Simulation summary

PtSbTe (space group P213)
functional: rMS-RPBEl
remark: doubtful: it includes the strain energy of another functional's geometry
E_f: -0.44 eV per atom

HfTi2Te5Se (space group Cc)
functional: r²SCAN+D3(BJ)
E_f: -0.95 eV per atom

Cs2SeS2 (space group Cmc21)
functional: DFT (PBEsol)
E_f: -0.87 eV per atom

In2Al2BP5 (space group Cm)
functional: HSE06 hybrid DFT
E_f: -0.35 eV per atom

Ti2TaMoS8 (space group Imm2)
functional: r²SCAN+D3(BJ)
remark: doubtful: it includes the strain energy of another functional's geometry
E_f: -1.27 eV per atom

BeHgPb2S4 (space group P-42m)
functional: HSE06 hybrid DFT
remark: doubtful: it includes the strain energy of another functional's geometry
E_f: -0.39 eV per atom

Sr2RuH6 (space group Fm-3m)
functional: SevenNet-0 (machine-learned potential)
E_f: -0.62 eV per atom

Y2ZrSb3 (space group I4/mmm)
functional: DFT (PBEsol)
E_f: -0.99 eV per atom

Ga4Al4N7As (space group Cm)
functional: DFT (PBEsol)
E_f: -0.73 eV per atom

FeTlO3 (space group R-3)
functional: SCAN
remark: not the ground state; doubtful: it includes the strain energy of another functional's geometry
E_f: -1.19 eV per atom

BaY3Ru (space group Pmma)
functional: BLYP
remark: doubtful: it includes the strain energy of another functional's geometry
E_f: -0.28 eV per atom

TiNbC2 (space group P4/mmm)
functional: r2SCAN meta-GGA
E_f: -0.90 eV per atom

Ba3Rh3CuIr2Sn6 (space group F222)
functional: PET-MAD-S 1.6 (machine-learned potential)
E_f: -0.55 eV per atom

Ru6Pt (space group R-3m)
functional: r²SCAN-L
remark: doubtful: it includes the strain energy of another functional's geometry
E_f: 0.09 eV per atom

MnSbTe (space group P3m1), sheet, 1 layer
functional: rVV10
E_f: 0.17 eV per atom

RuRh7Pt4 (space group P-3m1)
functional: HSE06 hybrid DFT
E_f: -0.01 eV per atom

Ba2SiO2S2 (space group P21/m)
functional: DFT (PBEsol)
E_f: -2.38 eV per atom

Cd3Mg2S4Se (space group Imm2)
functional: r2SCAN meta-GGA
E_f: -1.05 eV per atom

CaLa3Rh4Sn8 (space group Cm)
functional: r2SCAN meta-GGA
E_f: -0.79 eV per atom

La2Pd4ZnHg3 (space group C222)
functional: BEEF-vdW
E_f: -0.45 eV per atom

CaMgAgGaSe4 (space group I-4)
functional: r2SCAN meta-GGA
E_f: -1.12 eV per atom

K2PdS2 (space group Cmc21)
functional: DFT (PBEsol)
E_f: -0.94 eV per atom

MnCu5Ge2 (space group Amm2)
functional: HSE06 hybrid DFT
remark: not the ground state
E_f: -0.04 eV per atom

Y6Ga2O (space group Fm-3m)
functional: MS1
E_f: -0.87 eV per atom

VFePt2 (space group Pmmn)
functional: SevenNet-l3i5 (machine-learned potential)
E_f: -0.43 eV per atom

V2RuSi2 (space group P4/mbm)
functional: DFT (PBEsol)
E_f: -0.49 eV per atom

Po2Bi2S (space group R-3m)
functional: PET-MAD-S 1.6+D3(BJ) (machine-learned potential)
E_f: -0.27 eV per atom

Al11InP2Sb10 (space group Amm2)
functional: r2SCAN meta-GGA
E_f: -0.30 eV per atom

Zr8Si (space group I4/mmm)
functional: DFT (PBEsol)
E_f: -0.18 eV per atom

CuCoSi (space group P-62m)
functional: r2SCAN meta-GGA
E_f: -0.19 eV per atom

Ge4Si9C (space group Cm)
functional: DFT-LDA
remark: doubtful: it includes the strain energy of another functional's geometry
E_f: 0.11 eV per atom

Hf6MnAsP (space group P-6)
functional: r2SCAN meta-GGA
remark: doubtful: it includes the strain energy of another functional's geometry
E_f: -0.65 eV per atom